VO₅Se (space group C2/c) by r2SCAN meta-GGA → mean Bader charge (V) 2.26 e, mean Bader charge (Se) 3.02 e, mean Bader charge (O) -1.05 e
TaPaNa₂N₄ (space group P2/m) by r2SCAN meta-GGA → mean Bader charge (Na) 0.85 e, mean Bader charge (Pa) 2.50 e, mean Bader charge (Ta) 2.57 e, mean Bader charge (N) -1.69 e
In₂TlKI₄ (space group P2/m) by r2SCAN+rVV10 → mean Bader charge (K) 0.82 e, mean Bader charge (Tl) 0.58 e, mean Bader charge (In) 0.64 e, mean Bader charge (I) -0.67 e
Nd₄N₂Te₃ (space group Pnma) by r2SCAN+rVV10 → mean Bader charge (Nd) 1.82 e, mean Bader charge (N) -1.73 e, mean Bader charge (Te) -1.28 e
FeDyGe₂ (space group P2₁/m) by r2SCAN meta-GGA → mean Bader charge (Dy) 1.59 e, mean Bader charge (Fe) -0.20 e, mean Bader charge (Ge) -0.70 e
C₆H₅ClIN (space group P2₁2₁2₁) by r2SCAN+rVV10 → mean Bader charge (C) 0.05 e, mean Bader charge (H) 0.22 e, mean Bader charge (N) -1.25 e, mean Bader charge (I) 0.12 e, mean Bader charge (Cl) -0.28 e
InIrSr₄ (space group C2/c) by r2SCAN meta-GGA → mean Bader charge (Sr) 1.14 e, mean Bader charge (Ir) -2.05 e, mean Bader charge (In) -2.52 e
Ba3As2S8 (space group P21/c) by r2SCAN+rVV10 → mean Bader charge (Ba) 1.54 e, mean Bader charge (As) 1.18 e, mean Bader charge (S) -0.87 e
EuCu6P2 (space group P4/mmm) by r2SCAN meta-GGA → mean Bader charge (Eu) 1.45 e, mean Bader charge (Cu) 0.06 e, mean Bader charge (P) -0.91 e
Pa₃Ba₄LiS₁₂ (space group Im3̄m) by r2SCAN+rVV10 → mean Bader charge (Li) 0.90 e, mean Bader charge (Ba) 1.60 e, mean Bader charge (Pa) 2.30 e, mean Bader charge (S) -1.18 e
Co₂Mg₂Si (space group P4/mbm) by r2SCAN meta-GGA → mean Bader charge (Mg) 1.56 e, mean Bader charge (Co) -1.38 e, mean Bader charge (Si) -0.35 e
ZnCo₄Fe (space group Cmmm) by r2SCAN meta-GGA → mean Bader charge (Fe) 0.26 e, mean Bader charge (Co) -0.09 e, mean Bader charge (Zn) 0.11 e
ZnNiMn (space group Imm2) by r2SCAN meta-GGA → mean Bader charge (Mn) 0.55 e, mean Bader charge (Ni) -0.49 e, mean Bader charge (Zn) -0.06 e
Rb2KPaI8 (space group P-1) by r2SCAN+rVV10 → mean Bader charge (Rb) 0.83 e, mean Bader charge (K) 0.84 e, mean Bader charge (Pa) 2.14 e, mean Bader charge (I) -0.58 e
PdIr₅Mo₂ (space group Amm2) by r2SCAN meta-GGA → mean Bader charge (Mo) 1.18 e, mean Bader charge (Ir) -0.43 e, mean Bader charge (Pd) -0.21 e
Au₅Y₄La (space group P4/mmm) by r2SCAN meta-GGA → mean Bader charge (La) 1.41 e, mean Bader charge (Y) 1.74 e, mean Bader charge (Au) -1.68 e
Cu₄NiMg₅ (space group P4/mmm) by r2SCAN meta-GGA → mean Bader charge (Mg) 1.55 e, mean Bader charge (Ni) -1.69 e, mean Bader charge (Cu) -1.52 e
ZrAuGaAl (space group Pmmm) by r2SCAN meta-GGA → mean Bader charge (Zr) 1.37 e, mean Bader charge (Au) -1.61 e, mean Bader charge (Ga) -0.42 e, mean Bader charge (Al) 0.66 e
In₂Zn₉La (space group R3̄m) by r2SCAN meta-GGA → mean Bader charge (La) 1.37 e, mean Bader charge (Zn) -0.17 e, mean Bader charge (In) 0.07 e
VNiO₄ (space group Imma) by r2SCAN+U → mean Bader charge (Ni) 1.55 e, mean Bader charge (V) 2.33 e, mean Bader charge (O) -0.97 e
Zn₃Sr₅ (space group P4/mmm) by r2SCAN meta-GGA → mean Bader charge (Sr) 1.04 e, mean Bader charge (Zn) -1.73 e
La2Ir4Sb3As (space group P-4m2) by r2SCAN meta-GGA → mean Bader charge (La) 1.61 e, mean Bader charge (Ir) -1.03 e, mean Bader charge (Sb) 0.34 e, mean Bader charge (As) -0.11 e
CrNi₂Se₄ (space group Imma) by r2SCAN meta-GGA → mean Bader charge (Ni) 0.53 e, mean Bader charge (Cr) 1.22 e, mean Bader charge (Se) -0.57 e
IrRh₃Ni (space group P1̄) by r2SCAN meta-GGA → mean Bader charge (Ni) 0.24 e, mean Bader charge (Rh) -0.02 e, mean Bader charge (Ir) -0.19 e